compound & case & method & remark & result \\
\hline
amorphous In-Ga-Zn oxide (In:Ga:Zn = 1:3:2) & O atom (bonded to 1 Ga and 2 Zn; 1.78 Å from the defect) at interstitial H (charge +1; as a hydroxyl; nearest metals Ga at 2.4 Å, Zn at 2.6 Å, In at 2.6 Å, Ga at 2.7 Å and Zn at 2.9 Å) & DFT-r2SCAN & such values missed their lab check; a learned potential made the glass & quadrupole coupling C_Q of ¹⁷O -3.47 MHz; field-gradient asymmetry η 0.89 \\
Ga,Ta-codoped polar orthorhombic HfO₂ (Pca2₁) with 12.5% Ga and 12.5% Ta on the cation sites & cell relaxed to zero stress, single Hf₂₄Ga₄Ta₄O₆₄ SQS, all units switched together via the tetragonal structure & DFT (LDA) & not checked against measurements; the tetragonal structure is distorted & switching barrier 27.7 meV per formula unit; energy of the reversed state relative to the start, with the dopants left in place -6.1 meV per formula unit; spontaneous polarization (half the charge switched along c) 49.2 μC/cm² \\
InGaZnO₄ in non-crystalline form & one H2 molecule, static, min.-energy site, 1 cell, d(center–nearest atom) = 2.14 Å in pristine glass, min. contact d(H···O) = 1.84 Å & r2SCAN+rVV10 & a learned potential made the glass; for the intact gas, which may also react with the glass; the energy may include a settling of the glass & Bader charge of the molecule -0.01 e; bond length in the molecule 0.762 Å; largest displacement of an atom of the glass 0.40 Å; strain energy of the glass 0.12 eV \\
diamond cubic Si & substitutional I impurity (I_{Si}), under the most favourable growth conditions for the dopant, Δμ_I = -1.06 eV and Δμ_Si = 0 eV relative to the elemental phases & r2SCAN with HSE06 band edges & not converged with the cell's size; not checked against measurements & formation energy with Fermi level at valence band top (charge +2) 3.78 eV; formation energy with Fermi level at valence band top (charge +1) 4.18 eV; formation energy with Fermi level at valence band top (charge 0) 5.17 eV; formation energy with Fermi level in mid gap 4.75 eV \\
amorphous In-Ga-Zn oxide (In:Ga:Zn = 4:1:1) & In atom (neighbours O at 2.13, 2.13, 2.14 and 2.14 Å; H at 1.83 Å; nearest metal Zn at 3.16 Å; 1.83 Å from the defect) at interstitial H (charge -1; as H on metal; nearest metals In at 1.8 Å, Zn at 2.1 Å, In at 2.6 Å, Zn at 2.8 Å and In at 3.0 Å) & LAK on r2SCAN geometries & such values missed their lab check, which had only other elements; a learned potential made the glass; usually not the lowest form at this charge & quadrupole coupling C_Q of ¹¹⁵In -212 MHz; field-gradient asymmetry η 0.81 \\
MnP-type PdSi & (110) surface orientation, in-plane transport direction orthogonal to [001], no grain boundaries, purely diffuse surface scattering & r2SCAN + a Boltzmann size-effect model & not checked against measurements; its bulk resistivity comes from a calculation that missed its lab check & thin-film resistivity at 295 K (5 nm thick) 26.3 μΩ cm; thin-film resistivity at 295 K (10 nm thick) 19.7 μΩ cm; thin-film resistivity at 295 K (20 nm thick) 16.3 μΩ cm \\
amorphous SiO2 with 4.1 OH per nm² & band of the bend of OH bonded to Si (mixed with the Si-O stretch of OH bonded to Si; the 3rd highest in wavenumber of 4 such; 2 modes per cell), 1.5 nm² cell & r2SCAN+rVV10 & not checked against measurements; one small patch, and a learned potential made the glass & infrared intensity (per cell, field normal to the surface) 250 km/mol \\
reaction Cu(P(CH3)3)(acac)* → Cu(CH3C(O)CHC(CH2)O)(P(CH3)3)* + H* on Al-terminated θ-CuAl2(001) & acac: acetylacetonate & harmonic transition-state theory on RPBE//rev-vdW-DF2 & a reactant or product has no intact minimum & log10 of the reaction probability per collision from the gas (300 °C) -6.0 \\
gas-phase dissociative electron attachment e⁻ + ZnMe(OSiMe3) → Zn(OSiMe3)⁻ + CH3 & - & r2SCAN-D4//ωB97X-D3(BJ) & not checked against measurements & thermochemical threshold energy at 0 K 1.20 eV \\
wet chemical oxidation of the Si-Ge bond in SiGe (cluster model SiH₂(OH)-Ge(SiH₃)₃) by HO₂⁻ in water & 3 additional explicit water molecules, 1 M etchant, stepwise oxidation & r2SCAN-D4/SMD//B3LYP-D4 & this method missed its lab check & Gibbs energy of the reactant complex relative to the separated reactants (25 °C) -17.1 kJ/mol; Gibbs energy of the first transition state relative to the separated reactants (Si-O forms, 25 °C) 20.4 kJ/mol; Gibbs energy of the intermediate relative to the separated reactants (adduct, 25 °C) -17.0 kJ/mol; Gibbs energy of the second transition state relative to the separated reactants (Ge-O forms, Si-Ge breaks, O-O breaks and H transfer, 25 °C) -27.1 kJ/mol; Gibbs energy of the product complex relative to the separated reactants (25 °C) -431.9 kJ/mol \\
elementary step CH₃NCH* → CH₃NC* + H* at the Al/Rh-terminated (110) surface of RhAl & - & rev-vdW-DF2 & not checked against measurements & reaction energy (each species adsorbed separately) 0.04 eV \\
single gas-phase pair of neutral H and Hf atoms & lowest state found, classical two-body scattering using the repulsive portion of V(R), COM collision energy & scalar-relativistic MP2 & not checked against measurements & momentum-transfer cross section (at 100 eV) 1.16 Å²; momentum-transfer cross section (at 300 eV) 0.567 Å²; momentum-transfer cross section (at 1000 eV) 0.221 Å²; momentum-transfer cross section (at 3000 eV) 0.0820 Å² \\